Simulation summary

Y2V2Ge2C (I4/mmm) by DFT-PBEsol => largest atomic moment 0.30 μB, magnetisation 0.00 T, size of the spin polarisation at Fermi level 0.00 %, lead of parallel spins over the best other order -5 meV per magnetic atom
Na2LaTi2RuO9 (P-3c1) by r2SCAN+U => largest atomic moment 1.48 μB, magnetisation 0.00 T, lead of parallel spins over the best other order -53 meV per magnetic atom
CuNb2F12 (P-1) by r2SCAN+U (remark: the magnetic order is undecided) => largest atomic moment 0.83 μB, magnetisation 0.06 T, lead of parallel spins over the best other order -0.1 meV per magnetic atom
CuNi2PtO5 (Imma) by r2SCAN+U (remark: the magnetic order is undecided) => largest atomic moment 1.67 μB, magnetisation 0.06 T, size of the spin polarisation at Fermi level 100 %
NiIr2S4 (Fd-3m) by r2SCAN+rVV10 => largest atomic moment 0.68 μB, magnetisation 0.00 T, size of the spin polarisation at Fermi level 0.00 %, lead of parallel spins over the best other order -19.5 meV per magnetic atom
NpPd2Sb (P6_3/mmc) by r2SCAN+rVV10 (remark: the magnetic order is undecided) => largest atomic moment 3.71 μB, magnetisation 0.56 T, size of the spin polarisation at Fermi level 35 %
CuNiO2 (Cmme) by r2SCAN+U => largest atomic moment 1.68 μB, magnetisation 0.00 T, lead of parallel spins over the best other order -86 meV per magnetic atom
BaTi2Se5 (I4/mmm) by DFT (r2SCAN) (remark: the magnetic order is undecided) => largest atomic moment 0.31 μB, magnetisation 0.03 T, size of the spin polarisation at Fermi level 66 %, lead of parallel spins over the best other order 0.0 meV per magnetic atom
Fe4Be23B4 (R-3m) by DFT (r2SCAN) (remark: the magnetic order is undecided) => largest atomic moment 1.43 μB, magnetisation 0.11 T, size of the spin polarisation at Fermi level 2 %, lead of parallel spins over the best other order 0.2 meV per magnetic atom
Co2Ni4B (P2_1/c) by DFT (r2SCAN) (remark: the magnetic order is undecided) => largest atomic moment 2.03 μB, magnetisation 0.78 T, size of the spin polarisation at Fermi level 40 %
HfCrSn2 (Pmma) by DFT (r2SCAN) => largest atomic moment 2.62 μB, magnetisation 0.00 T, size of the spin polarisation at Fermi level 0.00 %, lead of parallel spins over the best other order -253 meV per magnetic atom
HfV6Rh (Pm) by DFT (r2SCAN) => largest atomic moment 1.29 μB, magnetisation 0.01 T, size of the spin polarisation at Fermi level 2 %